Calculated properties

Task: estimate the DFT (r2SCAN) result for diffusion of the O self-interstitial in bulk monoclinic HfO2 (q = -2) (remark: this method missed its lab check; no finite-size charge correction).
Answer: activation energy for migration 0.23 eV

Q: What does optB86b-vdW on r2SCAN geometries give for Sc migration by the vacancy mechanism in ZrC (Fm-3m) (on Zr's site, paired with a vacancy of Zr) (remark: not checked against measurements; a lower path may be missing; activation energies built on it missed their lab check)?
A: The activation energy for migration in three dimensions is 5.40 eV and the highest transition-state energy among the impurity hops, referenced to the ground-state impurity–vacancy complex is 4.19 eV.

Task: estimate the DFT (r2SCAN) result for Ni hopping between interstitial positions in hafnon (HfO4Si) (path: the lowest for long-range travel along one line, charge +2) (remark: not checked against measurements).
Answer: migration energy barrier 0.80 eV and migration volume (positive if pressure raises the barrier) 2.3 Å^3

Task: estimate the RPBE on r2SCAN geometries result for Ca migration by the vacancy mechanism in V2AlC (P63/mmc) (on Al's site, paired with a vacancy of Al) (remark: not checked against measurements; an upper bound; activation energies built on it missed their lab check).
Answer: migration barrier within the (001) plane 0.67 eV and highest transition-state energy among the impurity hops, referenced to the ground-state impurity–vacancy complex 0.14 eV

Q: What does PBEsol on r2SCAN geometries give for vacancy-assisted In migration in orthorhombic titanium silicide (TiSi2) (Cmcm, no. 63) (on the Si site, paired with a V_Si, axes a < c < b) (remark: not checked against measurements; activation energies built on it missed their lab check)?
A: The diffusion barrier along [100] is 0.73 eV, the upper bound on the migration barrier within the (010) plane is 0.76 eV, the upper bound on the migration barrier for three-dimensional diffusion is 2.26 eV and the highest transition-state energy among the impurity hops, referenced to the ground-state impurity–vacancy complex is 0.30 eV.

Task: estimate the RPBE on r2SCAN geometries result for vacancy-assisted Sb migration in orthorhombic rhodium silicide (RhSi) (Pnma, no. 62) (Si sublattice, paired with V_Si, lattice parameters b < a < c) (remark: not checked against measurements; activation energies built on it missed their lab check).
Answer: diffusion barrier along [010] 1.43 eV, upper bound on the migration barrier for three-dimensional diffusion 2.70 eV and highest transition-state energy among the impurity hops, referenced to the ground-state impurity–vacancy complex 1.43 eV

Task: estimate the optB86b-vdW on r2SCAN geometries result for vacancy-assisted Pd migration in cubic intermetallic ScAl (Pm-3m, no. 221) (Sc-site substitutional–vacancy pair, vacancy also on the Sc site) (remark: not checked against measurements; the whole cell distorts, so it may depend on the cell's size; an upper bound; activation energies built on it missed their lab check).
Answer: activation energy for migration in three dimensions 1.52 eV and highest transition-state energy among the impurity hops, referenced to the ground-state impurity–vacancy complex 1.52 eV

Task: estimate the PBEsol on r2SCAN geometries result for vacancy-assisted Pd migration in tetragonal titanium tantalum nitride (TiTaN2) (I41/amd, no. 141) (ordered alloy, substitutional on the N site, paired with a N vacancy) (remark: not checked against measurements; activation energies built on it missed their lab check).
Answer: diffusion barrier along [010] 2.98 eV, upper bound on the migration barrier for three-dimensional diffusion 3.05 eV and highest transition-state energy among the impurity hops, referenced to the ground-state impurity–vacancy complex 1.78 eV

Task: estimate the optB86b-vdW on r2SCAN geometries result for Pt migration by the vacancy mechanism in Nb2N (P-31m) (on Nb's site, paired with a vacancy of Nb) (remark: not checked against measurements; activation energies built on it missed their lab check).
Answer: migration barrier within the (001) plane 3.02 eV, upper bound on the migration barrier for three-dimensional diffusion 3.08 eV and highest transition-state energy among the impurity hops, referenced to the ground-state impurity–vacancy complex 0.89 eV

Task: estimate the RPBE on r2SCAN geometries result for Fe migration by the interstitial mechanism in MoC (P-6m2) (remark: not checked against measurements).
Answer: migration barrier within the (001) plane 1.47 eV, upper bound on the migration barrier for three-dimensional diffusion 3.59 eV and solution energy at the highest saddle point, relative to bulk Fe 6.97 eV

Q: What does RPBE on r2SCAN geometries give for vacancy-assisted vanadium migration in cubic niobium carbide (NbC) (Fm-3m, no. 225) (Nb-site substitutional–vacancy pair, vacancy also on the Nb site) (remark: not checked against measurements; the ideal crystal is unstable in this method; activation energies built on it missed their lab check)?
A: The activation energy for migration in three dimensions is 4.35 eV and the highest transition-state energy among the impurity hops, referenced to the ground-state impurity–vacancy complex is 3.54 eV.

Task: estimate the RPBE on r2SCAN geometries result for Cd hopping between interstitial positions in tetragonal CNTi2 (I41/amd, no. 141) (chemically ordered alloy) (remark: not checked against measurements).
Answer: diffusion barrier along [100] 1.98 eV, activation energy for migration in three dimensions 2.30 eV, solution energy at the highest saddle point, relative to bulk Cd 13.29 eV, true interstitial energy above the ground-state configuration on a host lattice site 1.18 eV and interstitial migration energy Em along a path that never takes a substitutional site 0.81 eV

Task: estimate the RPBE on r2SCAN geometries result for vacancy-assisted Nb migration in cubic intermetallic PtAl2 (Fm-3m, no. 225) (Al-site substitutional–vacancy pair, vacancy also on the Al site) (remark: not checked against measurements; activation energies built on it missed their lab check).
Answer: activation energy for migration in three dimensions 1.13 eV and highest transition-state energy among the impurity hops, referenced to the ground-state impurity–vacancy complex 1.13 eV

Task: estimate the HSE06 on r2SCAN geometries result for Ti vacancy hopping in cubic titanium carbide (TiC) (Fm-3m, no. 225) (diffusion of the material's own atoms) (remark: not checked against measurements; a lower path may be missing; a hybrid on so coarse a k-mesh is unreliable in a metal; activation energies built on it missed their lab check).
Answer: activation energy for migration in three dimensions 5.19 eV

Task: estimate the PBEsol on r2SCAN geometries result for Ta hopping between interstitial positions in orthorhombic nickel silicide (Ni2Si) (Pnma, no. 62) (c > a > b) (remark: not checked against measurements; the whole cell distorts, so it may depend on the cell's size).
Answer: diffusion barrier along [010] 1.71 eV, activation energy for migration in three dimensions 2.30 eV and solution energy at the highest saddle point, relative to bulk Ta 5.69 eV

Q: What does optB86b-vdW on r2SCAN geometries give for vacancy-assisted Ir migration in tetragonal molybdenum silicide (MoSi2) (I4/mmm, no. 139) (initial configuration Ir on Si site plus V(Si), ground-state pair has Ir shifted to the Mo site) (remark: not checked against measurements; an upper bound; activation energies built on it missed their lab check)?
A: The migration barrier within the (001) plane is 1.18 eV and the upper bound on the migration barrier for three-dimensional diffusion is 3.30 eV.